First-principles data

Crystal; Symmetry; Method; Lattice parameter along the a axis [angstrom]; Unit-cell parameter c [angstrom]; ρ [g/cm^3]; Average nearest-neighbour interatomic distance [angstrom]; min. La–1NN distance [angstrom]; Longest La bond length in the first coordination shell [angstrom]
La₂ScAlO₆; P4/mmm; r2SCAN; 3.950; 7.762; 6.113; 2.075; 2.721; 2.817